Simulation summary

Fe2Rh8Zn2SnPb3 (I4/mmm), +1.6% uniaxial strain along [001], other dimensions held | HSE12s (remark: doubtful: the run may have ended in a false, metastable or unconverged electronic or spin state) | density of states within about 0.4 eV of the Fermi level: 0.297 states/eV per atom | spin polarisation near the Fermi level: -27.28 % | largest spin moment on one atom: 3.818 μB
BeHgZn2S3Se (Cm) | hybrid DFT (HSE06) | calculated smallest direct gap: 2.150 eV | hole mass (harmonic mean over directions): 0.477 m_e
BaAg2As2 (I4/mmm), -0.8% uniaxial strain along [001] | DFT (r2SCAN) | calculated band gap: 0.0 eV
HfWTi2Si4 (Pmm2), at 12 GPa | hybrid DFT (HSE06) | density of states within about 0.2 eV of the Fermi level: 0.322 states/eV per atom
LaPdInGa2 (Imm2) | WC | density of states within about 0.2 eV of the Fermi level: 0.483 states/eV per atom
C10H10Cl4N2Zn (P2_1/c) | HSE06+D3(BJ) (remark: doubtful: the cell isn't fully relaxed) | formation energy: -0.3 eV/atom
Sr3Al3Si2SbO14 (P321), +0.75% biaxial strain in the (0001) plane | DFT (r2SCAN) | volume: 13 Å³/atom
W2MoSiC4 (P3m1), -2% biaxial strain in the (0001) plane | PET-OMat-S (machine-learned potential) | volume: 12 Å³/atom
B8 MgTe | r2SCAN+D3(BJ) | calculated smallest direct gap: 2.858 eV; vs observed: MgTe (zincblende, F-43m): band gap = 3.4 eV (direct, low temperature)
Hf3Mo4N7 (C2/m) | hybrid DFT (HSE06) | calculated band gap: 0.0 eV
Cs2NaVClF5 (I4mm), spins alternating (110) planes | DFT (PBEsol) | volume: 19 Å³/atom
SrSnO3 (P4/mbm) | DFT (PBEsol) | formation energy: -2.3 eV/atom
Rb3KBe2Pb2 (Pm) | PET-OMAD-S (machine-learned potential) | bulk modulus: 14 GPa
V4IrNi3 (R-3m) | MACE-MPA-0 (machine-learned potential) | elastic constant C11: 282.6 GPa | elastic constant C12: 172.4 GPa | elastic constant C13: 121.5 GPa | elastic constant C33: 300.5 GPa | elastic constant C44: -20.01 GPa
RuNiCo4 (C2/m), on the lattice of RuIrCo4 | DFT (PBEsol) | net magnetic moment: 1.4 μB/atom
CdZn3S3Se (Cm) | DFT (PBEsol) | density: 4.703 g/cm³ | mean distance to the nearest neighbour: 2.361 Å | lattice constant a: 14.50 Å | lattice constant b: 3.913 Å | lattice constant c: 6.782 Å | β of the conventional cell: 117.4 °